gas-phase protolysis Si(CH3)(N(CH3)2)(NH2)2 + NH3 → Si(N(CH3)2)(NH2)3 + CH4 | transition-state theory with Eckart tunneling on r2SCAN-D4//ωB97X-D3(BJ) (remark: the same calculation in ωB97M-V missed its lab check on rates) | base-10 logarithm of the limiting high-pressure rate constant k∞ in cm³ molecule⁻¹ s⁻¹ at 100 °C: -38.0 | base-10 logarithm of the limiting high-pressure rate constant k∞ in cm³ molecule⁻¹ s⁻¹ at 200 °C: -33.1 | base-10 logarithm of the limiting high-pressure rate constant k∞ in cm³ molecule⁻¹ s⁻¹ at 300 °C: -29.7 | base-10 logarithm of the limiting high-pressure rate constant k∞ in cm³ molecule⁻¹ s⁻¹ at 400 °C: -27.4
α-cristobalite SiO2(101) with 4.9 single silanols per nm², band of the bend of OH bonded to Hf and Sn (mixed with the Sn-O stretch of OH bonded to Hf and Sn; the lower in wavenumber of 2 such; one mode per cell) at the reacting site after the step Sn-O-H* + HfCl4 → Sn-O-HfCl3* + HCl (earlier: SnCl4 binds at O-H and loses Cl as HCl, then H2O replaces the grafted group's Cl with OH, releasing HCl (three times)), 1.6 nm² cell | PBEsol (remark: not checked against measurements; the product may have lower forms; less sure, as it couples to atoms that were held; rough, from few k-points) | IR band intensity per simulation cell (sum over both field directions parallel to the surface): 23 km/mol
4H-CSi, Cl_C center, 4H polytype, charge +3, C3v symmetry | r2SCAN | average distance between the defect Cl atom and 4 neighboring Si atoms: 2.294 Å | net spin magnetic moment: 0 Bohr magnetons
single Ga atom on free-standing ML 1T-HfSe2 with a top-bottom Se vacancy pair at the shortest possible separation | RPBE on r2SCAN+rVV10 geometries (remark: not checked against measurements; may not be converged; the empty opening is metastable; assumes that the spin changes freely; leaving the opening costs more) | ΔE‡ for passage through the sheet, relative to the landing site: 0.42 eV
β-Si3N4 in P63/m, Si on N's site next to Si on N's site, charge -1, spin 1/2, on the N site with 3 Si at a mean 1.73 Å and the N site with 3 Si at a mean 1.73 Å, about C1 symmetry, nucleus: Si with 4 Si at 2.17 to 2.25 Å, part of the defect, 3.31 Å from the atom with the most spin | PBEsol on HSE06 geometries (remark: this charge is never the stable one; the isotropic part lacks core polarization) | Si-29 contact hyperfine constant: 2.68 MHz | axial spin-dipolar term b of the ²⁹Si A-tensor (A∥ = a_iso + 2b): -0.37 MHz
(-111) face of monoclinic-phase HfO2 hydroxylated to 2.3 terminal and 2.3 bridging OH nm⁻² with 2.3 coadsorbed H2O nm⁻², C atom (bonded to 3 H and N; one of 4 alike) of intact adsorbed Hf(NEtMe)4, coverage 0.76 per nm² | r2SCAN ΔSCF on r2SCAN+rVV10 geometries (remark: not checked against measurements; at best metastable, as a reacted form is lower; a bond of the surface opens) | C 1s core-level shift (CLS) vs. C bonded to 3 H and N in gas-phase TEMAH, averaged over 4 such atoms: -0.85 eV | initial-state C 1s chemical shift relative to C bonded to 3 H and N in gaseous Hf(NEtMe)4, averaged over 4 such sites: 0.18 eV | ΔEFS(C 1s) vs. ⟨C(3 H, N)⟩ over 4 atoms in Hf(NEtMe)4(g): -1.03 eV
clean Au(111), ordered monolayer of the alkyne C12H5F17 (R-C≡CH → RCC* + ½ H2, R = 1H,1H,2H,2H-perfluorodecyl), 2.29 molecules per nm², 1 per cell | r2SCAN+rVV10 on rev-vdW-DF2 geometries (remark: not checked against measurements; without the herringbone reconstruction) | energy change per molecule on reaction of the gas with the uncoated surface (negative if energy is released): -0.86 eV | work function of the surface without the monolayer: 5.29 eV
thermal ALD of Ru on Ru(10-11) using Ru(dmpd)2 followed by O3 and then H2, doses: 10 Pa for 2 s then 100 Pa for 10 s then 100 Pa for 10 s, with 5 s purges, dmpd: 2,4-dimethylpentadienyl | a mean-field microkinetic model on rev-vdW-DF2 (worse than guessing on published processes) (remark: this model missed its lab check; the model has no sink for the precursor's carbon, so any that stays limits growth; saturation is unsure, as dense layers rebuild the surface; the precursor may go on decomposing, so the real window may end far lower; the film may be impure; near this end, the cycles swing, perhaps falsely, and their mean is taken) | minimum temperature of the ALD window, scanned from 50 to 400 °C: 75 °C
hydroxylated (1-102) surface of α-Al2O3 with OH coverages of 4.1 nm⁻² (terminal) and 4.1 nm⁻² (bridging), surface O atom (bonded to H and Al, and to Al of the adsorbate; accepting an H bond from O; level with the adsorbate-free surface's top heavy atom) beside reacted AlMe3 (split into C2H6Al (on Al and O) and CH3 (on Al)), coverage 0.82 per nm² | r2SCAN ΔSCF on r2SCAN+rVV10 geometries (remark: its lab check passed, but had no case like this; other products may be lower) | BE(O 1s) relative to E_vac of the surface prior to adsorption (single-line experimental calibration): 538.12 eV | O 1s relative binding energy (substrate line set to zero): 2.30 eV | O 1s CLS in the initial-state approximation, relative to the substrate peak: 1.47 eV | O 1s final-state shift vs. the substrate line: 0.83 eV
Hf on Mo's site beside O on S's site in free-standing monolayer 2H-MoS2 | rev-vdW-DF2 (remark: such values missed their lab check) | (−/0) thermodynamic transition level above the valence band edge: 0.77 eV | (−/0) thermodynamic transition level below the conduction band edge: 0.96 eV | Fermi-level position of the 0/-1 charge-state transition, with the vacuum level as zero: -5.39 eV | (2−/−) thermodynamic transition level above the valence band edge: 1.74 eV | (2−/−) thermodynamic transition level below the conduction band edge: -0.01 eV | Fermi-level position of the -1/-2 charge-state transition, with the vacuum level as zero: -4.42 eV
atomic H adsorbed on Rh(111) precovered with 2.5 Me-amd per nm², 1.57 nm² cell, Me-amd: N,N'-dimethylacetamidinate | rev-vdW-DF2 (remark: this method missed its lab check on clean surfaces; the clean surface's cell may differ in width) | coverage-induced change in adsorption energy from the clean surface (positive if weaker): 0.01 eV
Al(iPr-amd)(CH3) adsorbed on Al/Cu-terminated θ-CuAl2(101), iPr-amd: N,N'-diisopropylacetamidinate | r2SCAN+rVV10//rev-vdW-DF2 (remark: the same calculation in rev-vdW-DF2 missed its lab check) | E_form using solid Al and CH4, NH3 and H2 gases as references: 5.58 eV